Calculated properties

At the r2SCAN meta-GGA level, Fe2Ge2Th (I4/mmm, No. 139) shows a colour CIELAB (L*) of 75, a colour CIELAB (a*) of 2, a colour CIELAB (b*) of 5 and a colour CIELAB (C*) of 5.
At the r2SCAN meta-GGA level, Cr2RhV3 (P4/mmm, No. 123) shows a colour CIELAB (L*) of 81, a colour CIELAB (a*) of 0.00, a colour CIELAB (b*) of -1 and a colour CIELAB (C*) of 1.
At the r2SCAN meta-GGA level, Au4SnSr (F-43m, No. 216) shows a colour CIELAB (L*) of 82, a colour CIELAB (a*) of -7, a colour CIELAB (b*) of 9 and a colour CIELAB (C*) of 11.
According to r2SCAN meta-GGA, MoVW (C2/m, No. 12) has a colour CIELAB (L*) of 80, a colour CIELAB (a*) of 1, a colour CIELAB (b*) of -1 and a colour CIELAB (C*) of 1.
According to r2SCAN meta-GGA, Sc3Rh2Zn (P4/mmm) has a colour CIELAB (L*) of 73, a colour CIELAB (a*) of 5, a colour CIELAB (b*) of 12 and a colour CIELAB (C*) of 13.
At the r2SCAN meta-GGA level, AgO6PdPt2 (Cmmm, No. 65) shows a colour CIELAB (L*) of 66, a colour CIELAB (a*) of 0.00, a colour CIELAB (b*) of 0.00 and a colour CIELAB (C*) of 0.00.
According to r2SCAN meta-GGA, MoRuTi6 (I4/mmm, No. 139) has a colour CIELAB (L*) of 80, a colour CIELAB (a*) of -2, a colour CIELAB (b*) of 2 and a colour CIELAB (C*) of 3.
According to r2SCAN meta-GGA, Al4Pt3RhY2 (P-4m2, No. 115) has a colour CIELAB (L*) of 79, a colour CIELAB (a*) of 3, a colour CIELAB (b*) of 6 and a colour CIELAB (C*) of 6.
According to r2SCAN meta-GGA, ScMoMn4 (F-43m) has a colour CIELAB (L*) of 79, a colour CIELAB (a*) of 0.00, a colour CIELAB (b*) of 1 and a colour CIELAB (C*) of 1.
According to r2SCAN meta-GGA, Sr2Cu3AuGe4 (P-4m2) has a colour CIELAB (L*) of 79, a colour CIELAB (a*) of 0.00, a colour CIELAB (b*) of 28 and a colour CIELAB (C*) of 28.
At the r2SCAN meta-GGA level, AgCa3Cu (P21/m, No. 11) shows a colour CIELAB (L*) of 88, a colour CIELAB (a*) of -1, a colour CIELAB (b*) of 10 and a colour CIELAB (C*) of 10.
At the r2SCAN meta-GGA level, Ir2TiZr2 (Immm, No. 71) shows a colour CIELAB (L*) of 79, a colour CIELAB (a*) of -3, a colour CIELAB (b*) of 2 and a colour CIELAB (C*) of 3.
According to r2SCAN meta-GGA, BaAg2Zn3 (P6/mmm) has a colour CIELAB (L*) of 88, a colour CIELAB (a*) of -2, a colour CIELAB (b*) of 1 and a colour CIELAB (C*) of 3.
At the r2SCAN meta-GGA level, Ag2AuPt (C2/m, No. 12) shows a colour CIELAB (L*) of 80, a colour CIELAB (a*) of 1, a colour CIELAB (b*) of 6 and a colour CIELAB (C*) of 6.
At the r2SCAN meta-GGA level, RuSbTe (Pmn21, No. 31) shows a colour CIELAB (L*) of 73, a colour CIELAB (a*) of -2, a colour CIELAB (b*) of -3 and a colour CIELAB (C*) of 4.
At the r2SCAN meta-GGA level, Ag4Si2Y (Cmmm, No. 65) shows a colour CIELAB (L*) of 74, a colour CIELAB (a*) of 7, a colour CIELAB (b*) of 3 and a colour CIELAB (C*) of 7.
At the r2SCAN meta-GGA level, Ga2La5Zn5 (C2/m, No. 12) shows a colour CIELAB (L*) of 80, a colour CIELAB (a*) of 0.00, a colour CIELAB (b*) of 4 and a colour CIELAB (C*) of 4.
According to r2SCAN meta-GGA, AlRhTh (P-62m, No. 189) has a colour CIELAB (L*) of 76, a colour CIELAB (a*) of 4, a colour CIELAB (b*) of 3 and a colour CIELAB (C*) of 5.
At the r2SCAN meta-GGA level, YHf2P3 (Immm) shows a colour CIELAB (L*) of 62, a colour CIELAB (a*) of 0.00, a colour CIELAB (b*) of -5 and a colour CIELAB (C*) of 5.
At the r²SCAN+rVV10 level, GaSb2Zn (I-42d, No. 122) shows a colour CIELAB (L*) of 53, a colour CIELAB (a*) of -9, a colour CIELAB (b*) of -14 and a colour CIELAB (C*) of 16.
According to r²SCAN+rVV10, AuLa4S2Se (P2/m, No. 10) has a colour CIELAB (L*) of 63, a colour CIELAB (a*) of 20, a colour CIELAB (b*) of 26 and a colour CIELAB (C*) of 33.
According to r2SCAN meta-GGA, Ag2Al7Ba3 (R-3m, No. 166) has a colour CIELAB (L*) of 82, a colour CIELAB (a*) of -3, a colour CIELAB (b*) of 4 and a colour CIELAB (C*) of 5.
At the r2SCAN meta-GGA level, Ca4In5Pt2 (P2/m, No. 10) shows a colour CIELAB (L*) of 81, a colour CIELAB (a*) of 1, a colour CIELAB (b*) of 2 and a colour CIELAB (C*) of 2.
According to r2SCAN meta-GGA, Ge2LaPtZn (P4/nmm, No. 129) has a colour CIELAB (L*) of 77, a colour CIELAB (a*) of -1, a colour CIELAB (b*) of 0.00 and a colour CIELAB (C*) of 2.
At the r2SCAN meta-GGA level, ReIr (P-6m2) shows a colour CIELAB (L*) of 81, a colour CIELAB (a*) of -3, a colour CIELAB (b*) of -9 and a colour CIELAB (C*) of 9.
According to r²SCAN+rVV10, NbPSr (P4/nmm, No. 129) has a colour CIELAB (L*) of 68, a colour CIELAB (a*) of 0.00, a colour CIELAB (b*) of -1 and a colour CIELAB (C*) of 2.
According to r2SCAN meta-GGA, AuLa2P4Pd3 (P-4m2, No. 115) has a colour CIELAB (L*) of 73, a colour CIELAB (a*) of -2, a colour CIELAB (b*) of -1 and a colour CIELAB (C*) of 2.
At the r2SCAN meta-GGA level, Mn2Ta3W (P4/mmm, No. 123) shows a colour CIELAB (L*) of 80, a colour CIELAB (a*) of 0.00, a colour CIELAB (b*) of 0.00 and a colour CIELAB (C*) of 1.
At the r2SCAN meta-GGA level, NbRu2Sn (I4/mmm, No. 139) shows a colour CIELAB (L*) of 80, a colour CIELAB (a*) of -1, a colour CIELAB (b*) of -4 and a colour CIELAB (C*) of 4.
According to r2SCAN meta-GGA, Ir2ScSi2 (I4/mmm, No. 139) has a colour CIELAB (L*) of 74, a colour CIELAB (a*) of 3, a colour CIELAB (b*) of 3 and a colour CIELAB (C*) of 4.
At the r2SCAN meta-GGA level, AgIn6Sn2 (C2/m, No. 12) shows a colour CIELAB (L*) of 93, a colour CIELAB (a*) of 0.00, a colour CIELAB (b*) of 0.00 and a colour CIELAB (C*) of 0.00.
At the r2SCAN meta-GGA level, La2Pd4AgP3 (P-4m2) shows a colour CIELAB (L*) of 70, a colour CIELAB (a*) of 3, a colour CIELAB (b*) of -2 and a colour CIELAB (C*) of 4.